Crystal & Method & Work of separation per unit area [J/m^2] & Shortest interatomic distance across the interface [Å] & ΔΦ (LaS relative to Co) [eV] \\
\hline
lanthanum monosulfide (100) (Fm-3m)/cobalt(0001) (P6₃/mmc) stack, fit 3 & r2SCAN+rVV10 & 1.97 & 2.42 & -3.05 \\